When LiBC (P6_3/mmc, no. 194) (-0.5% uniaxial strain parallel to [1-100]) is calculated with CHGNet 0.3.0 (machine-learned potential), the elastic strain energy is 0.240 meV atom⁻¹ and the σ_uniaxial (tensile > 0) is -1.923 GPa.
When wurtzite AlN (P6_3mc, no. 186) (-1.5% uniaxial strain parallel to [11-20]) is calculated with rSCAN, the elastic strain energy is 2.710 meV atom⁻¹ and the σ_uniaxial (tensile > 0) is -5.531 GPa.
We ran PET-OMat-S (machine-learned potential) on wurtzite ZnS (P6_3mc, no. 186) (-2% uniaxial strain parallel to [0001]) and found that its elastic strain energy is 3.211 meV atom⁻¹ and its σ_uniaxial (tensile > 0) is -2.469 GPa.
When Ge2Si (I4_1/amd, no. 141) (biaxially strained by +2% in the (001) plane) is calculated with LAK, the elastic strain energy is 8.424 meV atom⁻¹ and the direction-averaged in-plane stress σip (positive for tension) is 2.878 GPa.